Simulation summary

compound & space group & system & theory & remark & result \\
\hline
Ga$_{2}$In$_{2}$S$_{3}$Se & Cm, monoclinic & - & PBEsol+D3+SOC & - & reciprocal of the direction-averaged inverse hole effective mass 0.294 mₑ \\
Bi$_{10}$Se$_{3}$ & R-3m, rhombohedral & Te$_{\mathrm{Se}}$ (3-fold site), 1 of 12 replaced & r2SCAN+D3(BJ) & - & ΔE$_{sub}$ 0.25 eV \\
Ta5GaB2 & Fmmm & neutral Ga-on-Ta antisite (14-fold site), 32-atom cell, from the pure elements & BEEF-vdW & - & formation enthalpy 1.38 eV \\
TaHf$_{2}$SSe$_{5}$ & - & 2D sheet & DFT-LDA & doubtful & work function 5.16 eV \\